Calculated properties

When dissociation of adsorbed HI into H and I on the mixed Ni/Si-terminated (111) surface of NiSi at a precoverage of 6.0 I per nm² (periodic surface cell of 1.16 square nanometres) is calculated with harmonic transition-state theory on r²SCAN+rVV10//rev-vdW-DF2 (remark: the same calculation in rev-vdW-DF2 missed its lab check on clean surfaces' barriers; the surface itself rearranges; the layer rearranges into a higher form than its reference, and a lower one may exist), the log10 of the backward rate constant in s⁻¹ (300 °C, per site at unit coverages) is 3.7.

When the reaction Rh(CH2CHCHCH2)(Cp)* → Rh(Cp)* + CH2CHCHCH2* on Rh(211) is calculated with harmonic transition-state theory on optB88-vdW//rev-vdW-DF2 (remark: the same calculation in rev-vdW-DF2 missed its lab check on barriers; an adsorbate's ring lies on the surface, and has nearly left its metal; DFT didn't follow the whole path), the log10 of the backward rate constant in s⁻¹ (300 °C, per site at unit coverages) is 1.0.

We ran harmonic transition-state theory on RPBE//rev-vdW-DF2 on Ru–ring bond cleavage in Ru(cyclo[CCHCHCHCH])(CH<sub>3</sub>)(CO)<sub>2</sub>* on Ru(0001) to give adsorbed Ru(CH<sub>3</sub>)(CO)<sub>2</sub> and adsorbed cyclo[CCHCHCHCH] (remark: a ligand is bound by another atom than usual) and found that its log10 of the backward rate constant in s⁻¹ (300 °C, per site at unit coverages) is 9.5.

When the reaction Ir(hfac)(CO)2* → Ir(hfac)(CO)* + CO* on Ir(100) (hfac: hexafluoroacetylacetonate) is calculated with harmonic transition-state theory on rev-vdW-DF2 (remark: this method missed its lab check on barriers; a bond is so stretched that an adsorbate may be little more than its pieces; the barrier may be too low, as DFT didn't follow the whole path; it probably has a faster way to split), the log10 of the backward rate constant in s⁻¹ (300 °C, per site at unit coverages) is 3.8.

We ran harmonic transition-state theory on optB88-vdW//rev-vdW-DF2 on Si<sub>2</sub>H<sub>6</sub>(ads) → SiH<sub>3</sub>SiH<sub>2</sub>(ads) + H(ads) on Mo(321) at an I precoverage of 6.3 nm⁻² (periodic surface cell of 1.11 square nanometres) (remark: the same calculation in rev-vdW-DF2 missed its lab check on clean surfaces' barriers; the layer rearranges into a higher form than its reference, and a lower one may exist; an adsorbate has partly split; the saddle is mainly another motion than the bond's breaking) and found that its log10 of the backward rate constant in s⁻¹ (300 °C, per site at unit coverages) is 4.4.

We ran harmonic transition-state theory on RPBE//rev-vdW-DF2 on the reaction TiCpCl3* + SiCl3* → TiCpCl2* + SiCl4* on Si-terminated C49-TiSi2(021) (axes a < c < b) (remark: the surface itself rearranges; a lower path, on which other bonds change too, may exist) and found that its log10 of the backward rate constant in s⁻¹ (300 °C, per site at unit coverages) is -8.0.

When the reaction Si2H6* → SiH3SiH2* + H* on Si-terminated IrSi(011) (axes b < a < c) precovered with 2.5 CH2CHCH2 per nm² (periodic surface cell of 1.57 square nanometres) is calculated with harmonic transition-state theory on RPBE//rev-vdW-DF2 (remark: the saddle has no imaginary mode on a rigid slab; the saddle is mainly another motion than the bond's breaking), the log10 of the backward rate constant in s⁻¹ (300 °C, per site at unit coverages) is -1.6 and the log10 of the reaction probability per collision from the gas (300 °C, if the layer doesn't block it) is -10.4.

When SiH<sub>3</sub>CH<sub>3</sub>(ads) → SiH<sub>2</sub>CH<sub>3</sub>(ads) + H(ads) on NbSi<sub>2</sub>(10-12) (Si termination, Br precoverage 6.5 nm⁻²) (periodic surface cell of 1.53 square nanometres) is calculated with harmonic transition-state theory on RPBE//rev-vdW-DF2 (remark: the surface itself rearranges), the log10 of the backward rate constant in s⁻¹ (300 °C, per site at unit coverages) is 7.7 and the log10 of the reaction probability per collision from the gas (300 °C, if the layer doesn't block it) is -15.9.